Simulation summary

Calculations on RhPdAs (No. 129) with r2SCAN yield an a of 3.885 Å, a lattice parameter c of 6.175 Å, a theoretical density of 10.13 g/cm3 and an avg. NN distance r<sub>NN</sub> of 2.413 Å. Calculations on ordered Zn<sub>0.5</sub>Hg<sub>0.5</sub>Se (No. 8) with PET-OMat-S+D3(BJ) (machine-learned potential) yield a ΔH<sub>f</sub> of -0.38 eV/atom. Calculations on Ba5Se4Te (Immm) with PET-OMat-S (machine-learned potential) yield a lowest zone-center optical phonon frequency (negative if imaginary) of 44.76 cm^-1, an orientation-averaged phonon thermal conductivity at 300 K of 3.015 W/m-K and a mean κ<sub>lat</sub> of the monoisotopic crystal at T = 300 K of 3.045 W/m-K. With r²SCAN+SOC, we obtain for CaLaIrCu (No. 38) a volume per atom of 23.6 Å³ per atom. Calculations on ordered Mg<sub>0.5</sub>Cd<sub>0.25</sub>Zn<sub>0.25</sub>Te (No. 8) ([010] axis strained uniaxially by +0.75%) with AM05 yield a calculated band gap of 1.42 eV. With r2SCAN, we obtain for LaTi<sub>2</sub>AlC (No. 123) a volume per atom of 19.0 Å³ per atom. With PBEsol+D3(BJ), we obtain for GaB2N2P (I-4m2) (remark: doubtful) a CBM effective mass of 0.40 m_0. With HSE06, we obtain for PbRuTeO<sub>6</sub> (No. 149) ((0001) plane strained biaxially by -1%) a net magnetic moment μ of 0.22 Bohr magnetons per atom.